BaLa2NbN4 (space group Cmcm) | r2SCAN meta-GGA | barium electric field gradient (Vzz) 10.8 ×10²¹ V/m² | ηQ(Ba) 0.82 | Ba NQCC (absolute value) 61.8 MHz | Ba NQR frequency ν_NQR (highest line) 34.2 MHz | lanthanum electric field gradient (Vzz) 2.37 ×10²¹ V/m² | ηQ(La) 0.91
LiSrBO3 (space group P21/c, #14) | r2SCAN meta-GGA | lithium electric field gradient (Vzz) 0.08 ×10²¹ V/m² | ηQ(Li) 0.17 | Li NQCC (absolute value) 0.078 MHz | Li NQR frequency ν_NQR (highest line) 0.039 MHz | strontium electric field gradient (Vzz) 5.63 ×10²¹ V/m² | ηQ(Sr) 0.08
Hf2PdP2 (space group P63/mmc) | r2SCAN meta-GGA | hafnium electric field gradient (Vzz) -2.11 ×10²¹ V/m² | ηQ(Hf) 0.00 | Hf NQCC (absolute value) 172 MHz | Hf NQR frequency ν_NQR (highest line) 36.8 MHz
strontium copper germanide (SrCuGe) (space group P-6m2, #187) | r2SCAN meta-GGA | strontium electric field gradient (Vzz) -4.12 ×10²¹ V/m² | ηQ(Sr) 0.00 | Sr NQCC (absolute value) 30.4 MHz | Sr NQR frequency ν_NQR (highest line) 5.06 MHz | copper electric field gradient (Vzz) 4.02 ×10²¹ V/m² | ηQ(Cu) 0.00
sodium holmium bismuth oxide (Na4Ho3BiO8) (space group R-3m, #166) | r2SCAN meta-GGA | bismuth electric field gradient (Vzz) 6.32 ×10²¹ V/m² | ηQ(Bi) 0.00 | Bi NQCC (absolute value) 64.5 MHz | Bi NQR frequency ν_NQR (highest line) 10.7 MHz
ordered MgBr0.5Cl1.5 (space group R-3m, #166) | r²SCAN+rVV10 | bromine electric field gradient (Vzz) -0.42 ×10²¹ V/m² | ηQ(Br) 0.00 | Br NQCC (absolute value) 3.12 MHz | Br NQR frequency ν_NQR (highest line) 1.56 MHz | chlorine electric field gradient (Vzz) -2.62 ×10²¹ V/m² | ηQ(Cl) 0.35
Tl2TeOF4 (space group Cmcm, #63) | r²SCAN+rVV10 | fluorine electric field gradient (Vzz) 9.91 ×10²¹ V/m² | ηQ(F) 0.34
ScZr2Ga2 (space group P4/mbm) | r2SCAN meta-GGA | scandium electric field gradient (Vzz) 2.30 ×10²¹ V/m² | ηQ(Sc) 0.00 | Sc NQCC (absolute value) 12.2 MHz | Sc NQR frequency ν_NQR (highest line) 2.62 MHz | zirconium electric field gradient (Vzz) 5.53 ×10²¹ V/m² | ηQ(Zr) 0.13
MnCuZnGa (space group Pmmm) | r2SCAN meta-GGA | manganese electric field gradient (Vzz) -0.54 ×10²¹ V/m² | ηQ(Mn) 0.42 | Mn NQCC (absolute value) 4.28 MHz | Mn NQR frequency ν_NQR (highest line) 1.24 MHz | copper electric field gradient (Vzz) 1.57 ×10²¹ V/m² | ηQ(Cu) 0.63
Mg(HSO4)2 (space group P21/c, #14) | r2SCAN meta-GGA | magnesium electric field gradient (Vzz) 0.55 ×10²¹ V/m² | ηQ(Mg) 0.13 | Mg NQCC (absolute value) 2.65 MHz | Mg NQR frequency ν_NQR (highest line) 0.793 MHz | hydrogen electric field gradient (Vzz) 3.17 ×10²¹ V/m² | ηQ(H) 0.16
strontium cobalt silicide (Sr3Co4Si4) (space group I-43m, #217) | r2SCAN meta-GGA | strontium electric field gradient (Vzz) -15.2 ×10²¹ V/m² | ηQ(Sr) 0.00 | Sr NQCC (absolute value) 112 MHz | Sr NQR frequency ν_NQR (highest line) 18.7 MHz | cobalt electric field gradient (Vzz) 0.90 ×10²¹ V/m² | ηQ(Co) 0.00
C7H14Br2O3 (space group Pmn21) | r²SCAN+rVV10 | bromine electric field gradient (Vzz) 75.0 ×10²¹ V/m² | ηQ(Br) 0.09 | Br NQCC (absolute value) 560 MHz | Br NQR frequency ν_NQR (highest line) 280 MHz
rubidium thallium niobium bromide (RbTl2NbBr8) (space group P2/m, #10) | r²SCAN+rVV10 | niobium electric field gradient (Vzz) -4.90 ×10²¹ V/m² | ηQ(Nb) 0.06 | Nb NQCC (absolute value) 37.9 MHz | Nb NQR frequency ν_NQR (highest line) 6.32 MHz
intermetallic ZrNi2Ir (space group Pmmn, #59) | r2SCAN meta-GGA | zirconium electric field gradient (Vzz) 0.53 ×10²¹ V/m² | ηQ(Zr) 0.72 | Zr NQCC (absolute value) 2.27 MHz | Zr NQR frequency ν_NQR (highest line) 0.628 MHz | nickel electric field gradient (Vzz) -1.21 ×10²¹ V/m² | ηQ(Ni) 0.17
Y2AsP (space group P4/mmm) | r2SCAN meta-GGA | arsenic electric field gradient (Vzz) -0.13 ×10²¹ V/m² | ηQ(As) 0.00 | As NQCC (absolute value) 0.965 MHz | As NQR frequency ν_NQR (highest line) 0.483 MHz | phosphorus electric field gradient (Vzz) 0.05 ×10²¹ V/m² | ηQ(P) 0.00
rubidium barium manganese iodide (Rb2BaMnI6) (space group R-3, #148) | r²SCAN+U+rVV10 | rubidium electric field gradient (Vzz) 1.92 ×10²¹ V/m² | ηQ(Rb) 0.00 | Rb NQCC (absolute value) 6.20 MHz | Rb NQR frequency ν_NQR (highest line) 3.10 MHz | barium electric field gradient (Vzz) 3.80 ×10²¹ V/m² | ηQ(Ba) 0.00
KNaSeO4 (space group I-4, #82) | r2SCAN meta-GGA | potassium electric field gradient (Vzz) 1.97 ×10²¹ V/m² | ηQ(K) 0.00 | K NQCC (absolute value) 2.87 MHz | K NQR frequency ν_NQR (highest line) 1.44 MHz | sodium electric field gradient (Vzz) 0.65 ×10²¹ V/m² | ηQ(Na) 0.00
calcium vanadium nitride (Ca5VN5) (space group Pbcm, #57) | r2SCAN meta-GGA | vanadium electric field gradient (Vzz) -2.93 ×10²¹ V/m² | ηQ(V) 0.21 | V NQCC (absolute value) 3.68 MHz | V NQR frequency ν_NQR (highest line) 0.785 MHz
thallium silver titanium fluoride (TlAgTiF6) (space group P3, #143) | r2SCAN meta-GGA | thallium electric field gradient (Vzz) 1.32 ×10²¹ V/m² | ηQ(Tl) 0.00 | silver electric field gradient (Vzz) 3.18 ×10²¹ V/m² | ηQ(Ag) 0.00 | titanium electric field gradient (Vzz) 0.48 ×10²¹ V/m² | ηQ(Ti) 0.00
rubidium silver scandium bromide (RbAgScBr5) (space group C2/c, #15) | r²SCAN+rVV10 | rubidium electric field gradient (Vzz) -3.31 ×10²¹ V/m² | ηQ(Rb) 0.73 | Rb NQCC (absolute value) 10.7 MHz | Rb NQR frequency ν_NQR (highest line) 5.79 MHz | silver electric field gradient (Vzz) 4.48 ×10²¹ V/m² | ηQ(Ag) 0.77
CH10AlFN2O6P2 (space group Cmcm) | r²SCAN+rVV10 | fluorine electric field gradient (Vzz) 9.67 ×10²¹ V/m² | ηQ(F) 0.28
rubidium aluminum bromide (RbAl2Br8) (space group C2/m, #12) | r²SCAN+rVV10 | rubidium electric field gradient (Vzz) 1.83 ×10²¹ V/m² | ηQ(Rb) 0.88 | Rb NQCC (absolute value) 5.91 MHz | Rb NQR frequency ν_NQR (highest line) 3.31 MHz | aluminum electric field gradient (Vzz) 1.66 ×10²¹ V/m² | ηQ(Al) 0.12
lithium cerium yttrium fluoride (Li2CeYF8) (space group I-4, #82) | r²SCAN+U | yttrium electric field gradient (Vzz) -2.21 ×10²¹ V/m² | ηQ(Y) 0.00
CaLaFe2O6 (space group P21/m) | r²SCAN+U | calcium electric field gradient (Vzz) -3.03 ×10²¹ V/m² | ηQ(Ca) 0.32 | Ca NQCC (absolute value) 2.99 MHz | Ca NQR frequency ν_NQR (highest line) 0.635 MHz | lanthanum electric field gradient (Vzz) 5.85 ×10²¹ V/m² | ηQ(La) 0.81